{"formula": "amorphous Si3N4 with 4.3 NH2 and 4.3 NH per nm²", "case": "reaction Mo(CO)6 → MoC6O6(NH2)* (in which the surface's Si-N bond parts, with what it took from the surface in brackets) at a full inhibitor layer of 1,2,4-triazole (bound by triazole + NH2* → C2H2N3* + NH3; 3.4 per nm²), 1.16 nm² cell, gas at 10 Pa", "xc": "transition-state theory on rev-vdW-DF2//r²SCAN+rVV10", "remark": "not checked against measurements; its edge-sharing tetrahedra may be unusually reactive; one patch of a glass that a learned potential made; the slab has a lower form; with estimated vibrations", "log10 of net reaction events per site per second at 150 °C, disregarding competing reactions": -18.1, "log10 of net reaction events per site per second at 250 °C, disregarding competing reactions": -14.7, "log10 of net reaction events per site per second at 350 °C, disregarding competing reactions": -12.7}
{"formula": "amorphous Al2O3 with 7.2 OH per nm²", "case": "reaction [C2H5S2]* + MoO2Cl2 → Cl* + [C2H5S2]MoO2Cl at a full inhibitor layer of 1,2-ethanedithiol (bound by ethanedithiol + OH* → C2H5S2* + H2O; 2.7 per nm²), less one molecule per cell,, 1.11 nm² cell, gas at 10 Pa", "xc": "transition-state theory on ωB97M-V//r²SCAN+rVV10", "remark": "not checked against measurements; one patch of a glass that a learned potential made; the slab has a lower form; with estimated vibrations", "log10 of net reaction events per site per second at 250 °C, disregarding competing reactions": 3.9, "log10 of net reaction events per site per second at 400 °C, disregarding competing reactions": 3.0, "log10 of net reaction events per site per second at 550 °C, disregarding competing reactions": 2.2}
{"formula": "clean W(110)", "case": "reaction Hf(NMe2)4 → C8H23HfN4* + H* (by C-H scission; Hf(NMe2)4 = tetrakis(dimethylamido)hafnium) at a full inhibitor layer of hexamethyldisilazane (bound by SiMe3(NHSiMe3) → Si2C6H18N* + ½ H2; 2.0 per nm²), cell footprint 1.48 nm², gas pressure set to 10 Pa", "xc": "transition-state theory on r²SCAN+rVV10", "remark": "not checked against measurements; a product has no bond to the surface, and might desorb; an unconfirmed saddle; assumes that the H is carried off; the inhibitors move aside, over an unknown barrier; with estimated vibrations", "log10 of net reaction events per site per second at 150 °C, disregarding competing reactions": -14.2, "log10 of net reaction events per site per second at 250 °C, disregarding competing reactions": -12.8, "log10 of net reaction events per site per second at 350 °C, disregarding competing reactions": -11.8}
{"formula": "amorphous TiO2 with 4.1 OH per nm²", "case": "reaction O-[C3H9Si]* + Ti(NMe2)4 → O-Ti(NMe2)3* + [C3H9Si]NMe2 (Ti(NMe2)4 = tetrakis(dimethylamido)titanium) at a full inhibitor layer of (dimethylamino)trimethylsilane (bound by SiMe3(NMe2) + H* → SiC3H9* + C2H7N; 3.4 per nm²), 1.46 nm² cell, gas at 10 Pa", "xc": "transition-state theory on HSE06-D3(BJ)//r²SCAN+rVV10", "remark": "not checked against measurements; an unconfirmed saddle; one patch of a glass that a learned potential made; the separated products may be too high; with estimated vibrations", "log10 of net reaction events per site per second at 150 °C, disregarding competing reactions": -29.2, "log10 of net reaction events per site per second at 250 °C, disregarding competing reactions": -25.0, "log10 of net reaction events per site per second at 350 °C, disregarding competing reactions": -22.1}
{"formula": "clean TiN(100) surface", "case": "reaction Ru(PhEt)(Et-chd) → Ru(PhEt)* + Et-chd* (Ru(PhEt)(Et-chd) = (1-ethyl-1,4-cyclohexadiene)(ethylbenzene)ruthenium) at a full inhibitor layer of 3-hexyne (bound by hexyne → C6H9* + ½ H2; 2.8 per nm²), less one molecule per cell,, cell footprint 1.78 nm², gas pressure set to 10 Pa", "xc": "transition-state theory on r²SCAN+rVV10", "remark": "not checked against measurements; a by-product's leaving isn't counted; a spectator ligand has slipped on or left its metal; from a constrained structure, not a true saddle; with estimated vibrations", "log10 of net reaction events per site per second at 150 °C, disregarding competing reactions": -16.1, "log10 of net reaction events per site per second at 250 °C, disregarding competing reactions": -13.3, "log10 of net reaction events per site per second at 350 °C, disregarding competing reactions": -11.3}
{"formula": "amorphous SiO2 with 4.1 OH per nm²", "case": "reaction O-H* + Hf(MeCp)2Me(OMe) → O-Hf(MeCp)2Me* + MeOH (Hf(MeCp)2Me(OMe) = methoxo(methyl)bis(methylcyclopentadienyl)hafnium) at a full inhibitor layer of (dimethylamino)trimethylsilane (bound by SiMe3(NMe2) + H* → SiC3H9* + C2H7N; 2.8 per nm²), 1.45 nm² cell, gas at 10 Pa", "xc": "transition-state theory on optB88-vdW//r²SCAN+rVV10", "remark": "not checked against measurements; a higher saddle may lie on the way; a spectator ligand has slipped on or left its metal; one patch of a glass that a learned potential made; the slab has a lower form; with estimated vibrations", "log10 of net reaction events per site per second at 150 °C, disregarding competing reactions": -31.8, "log10 of net reaction events per site per second at 250 °C, disregarding competing reactions": -26.6, "log10 of net reaction events per site per second at 350 °C, disregarding competing reactions": -23.1}
{"formula": "clean Cu(111)", "case": "reaction Hf(NMe2)4 → Hf(NMe2)3* + NMe2* (Hf(NMe2)4 = tetrakis(dimethylamido)hafnium) at a full inhibitor layer of thiophene (bound by thiophene → C4H3S* + ½ H2; 4.7 per nm²), less one molecule per cell,, cell footprint 1.48 nm², gas pressure set to 10 Pa", "xc": "transition-state theory on optB88-vdW//r²SCAN+rVV10", "remark": "not checked against measurements; a surface atom is drawn up, over an unknown barrier; an unconfirmed saddle; the inhibitors move aside, over an unknown barrier; the product can fall back, so it assumes a further step that takes 1 s; with estimated vibrations", "log10 of net reaction events per site per second at 150 °C, disregarding competing reactions": -28.1, "log10 of net reaction events per site per second at 250 °C, disregarding competing reactions": -26.3, "log10 of net reaction events per site per second at 350 °C, disregarding competing reactions": -25.0}
{"formula": "non-crystalline HfO₂ with 6.7 surface OH groups per square nanometer", "case": "reaction [C6H5S]* + Hf(NMe2)4 → NMe2* + [C6H5S]Hf(NMe2)3 (Hf(NMe2)4 = tetrakis(dimethylamido)hafnium) at a full inhibitor layer of benzenethiol (bound by PhSH + OH* → C6H5S* + H2O; 4.2 per nm²), less one molecule per cell,, cell footprint 1.19 nm², gas pressure set to 10 Pa", "xc": "transition-state theory on HSE06-D3(BJ)//r²SCAN+rVV10", "remark": "not checked against measurements; from a constrained structure, not a true saddle; one patch of a glass that a learned potential made; the separated products may be too high; the true top may be higher; with estimated vibrations", "log10 of net reaction events per site per second at 150 °C, disregarding competing reactions": 0.9, "log10 of net reaction events per site per second at 250 °C, disregarding competing reactions": -0.4, "log10 of net reaction events per site per second at 350 °C, disregarding competing reactions": -1.3}
{"formula": "Si(100)-(2×1), with one H on each dimer atom", "case": "reaction Si-H* + MoOF4 → Si-F* + MoHOF3, 1.18 nm² cell, gas at 10 Pa", "xc": "transition-state theory on r²SCAN+rVV10", "remark": "this method missed its lab check on sticking probabilities; an electron probably moves on adsorption", "log10 of net reaction events per site per second at 150 °C, disregarding competing reactions": -5.3, "log10 of net reaction events per site per second at 250 °C, disregarding competing reactions": -4.2, "log10 of net reaction events per site per second at 350 °C, disregarding competing reactions": -3.5, "log10 of net reaction events per site per second at 450 °C, disregarding competing reactions": -2.9}
{"formula": "clean Ru(0001)", "case": "reaction Ru(dmbd)(CO)3 → C9H9O3Ru* + H* (by C-H scission; Ru(dmbd)(CO)3 = tricarbonyl(2,3-dimethylbutadiene)ruthenium) at a full inhibitor layer of ethanol (bound by EtOH → C2H5O* + ½ H2; 5.7 per nm²), cell footprint 1.57 nm², gas pressure set to 10 Pa", "xc": "transition-state theory on r²SCAN+rVV10", "remark": "not checked against measurements; an unconfirmed saddle; assumes that the H is carried off; the inhibitors move aside, over an unknown barrier; with estimated vibrations", "log10 of net reaction events per site per second at 150 °C, disregarding competing reactions": -19.7, "log10 of net reaction events per site per second at 250 °C, disregarding competing reactions": -16.5, "log10 of net reaction events per site per second at 350 °C, disregarding competing reactions": -14.2}
{"formula": "amorphous WO3 with 4.1 OH per nm² (a model of tungsten's native oxide)", "case": "reaction O-H* + HfCl4 → O-HfCl3* + HCl at a full inhibitor layer of bis(dimethylamino)dimethylsilane (bound by SiMe2(NMe2)2 + 2 H* → SiC4H13N* + C2H7N; 2.0 per nm²), less one molecule per cell,, 1.46 nm² cell, gas at 10 Pa", "xc": "transition-state theory on r²SCAN+rVV10", "remark": "not checked against measurements; an unconfirmed saddle; one patch of a glass that a learned potential made; with estimated vibrations", "log10 of net reaction events per site per second at 150 °C, disregarding competing reactions": 4.1, "log10 of net reaction events per site per second at 250 °C, disregarding competing reactions": 4.1, "log10 of net reaction events per site per second at 350 °C, disregarding competing reactions": 4.1}
{"formula": "Cu2O(100) with 5.6 bridging OH per nm² (a model of copper's native oxide)", "case": "reaction [C4H9O3P]H* + HfCl4 → [C4H9O3P]HfCl3* + HCl at a full inhibitor layer of butylphosphonic acid (bound by BuPO3H2 + OH* → PC4H10O3* + H2O; 5.6 per nm²), 1.43 nm² cell, gas at 10 Pa", "xc": "transition-state theory on optB88-vdW//r²SCAN+rVV10", "remark": "not checked against measurements; from a constrained structure, not a true saddle; the final products' energy is unknown; with estimated vibrations", "log10 of net reaction events per site per second at 150 °C, disregarding competing reactions": -48.1, "log10 of net reaction events per site per second at 250 °C, disregarding competing reactions": -39.0, "log10 of net reaction events per site per second at 350 °C, disregarding competing reactions": -32.7}
{"formula": "clean Mo(110)", "case": "reaction MoCl5 → MoCl4* + Cl* at a full inhibitor layer of pentanenitrile (bound by BuCN → C5H8N* + ½ H2; 2.6 per nm²), less one molecule per cell,, cell footprint 1.54 nm², gas pressure set to 10 Pa", "xc": "transition-state theory on optB88-vdW//r²SCAN+rVV10", "remark": "not checked against measurements; the product can fall back, so it assumes a further step that takes 1 s; with estimated vibrations", "log10 of net reaction events per site per second at 250 °C, disregarding competing reactions": 1.3, "log10 of net reaction events per site per second at 400 °C, disregarding competing reactions": 1.0, "log10 of net reaction events per site per second at 550 °C, disregarding competing reactions": 0.8}
{"formula": "clean Pt(111)", "case": "reaction Hf(NMe2)4 → C8H23HfN4* + H* (by C-H scission; Hf(NMe2)4 = tetrakis(dimethylamido)hafnium) at a full inhibitor layer of ethanol (bound by EtOH → C2H5O* + ½ H2; 4.2 per nm²), less one molecule per cell,, cell footprint 1.67 nm², gas pressure set to 10 Pa", "xc": "transition-state theory on optB88-vdW//r²SCAN+rVV10", "remark": "not checked against measurements; assumes that the H is carried off; from a constrained structure, not a true saddle; with estimated vibrations", "log10 of net reaction events per site per second at 150 °C, disregarding competing reactions": 4.1, "log10 of net reaction events per site per second at 250 °C, disregarding competing reactions": 4.1, "log10 of net reaction events per site per second at 350 °C, disregarding competing reactions": 4.0}
{"formula": "clean Co(0001)", "case": "reaction [C4H9S]* + HfCl4 → Cl* + [C4H9S]HfCl3 at a full inhibitor layer of butanethiol (bound by BuSH → C4H9S* + ½ H2; 6.1 per nm²), cell footprint 1.47 nm², gas pressure set to 10 Pa", "xc": "transition-state theory on optB88-vdW//r²SCAN+rVV10", "remark": "not checked against measurements; a higher saddle may lie on the way; an inhibitor lifts off the surface, over an unknown barrier; an unconfirmed saddle; the separated products may be too high; with estimated vibrations", "log10 of net reaction events per site per second at 150 °C, disregarding competing reactions": -20.0, "log10 of net reaction events per site per second at 250 °C, disregarding competing reactions": -16.3, "log10 of net reaction events per site per second at 350 °C, disregarding competing reactions": -13.7}
{"formula": "hydroxylated m-ZrO₂(1̄11) slab carrying 4.5 bridging OH per nm²", "case": "reaction O-H* + RuCpEt(CO)2 → O-Ru(C5H5)(CO)2* + C2H6 (RuCpEt(CO)2 = dicarbonyl(cyclopentadienyl)(ethyl)ruthenium), cell footprint 1.33 nm², gas pressure set to 10 Pa", "xc": "transition-state theory on r²SCAN+rVV10", "remark": "this method missed its lab check on sticking probabilities; the saddle may be that of another motion; with estimated vibrations", "log10 of net reaction events per site per second at 150 °C, disregarding competing reactions": -11.7, "log10 of net reaction events per site per second at 250 °C, disregarding competing reactions": -9.6, "log10 of net reaction events per site per second at 350 °C, disregarding competing reactions": -8.2, "log10 of net reaction events per site per second at 450 °C, disregarding competing reactions": -7.1}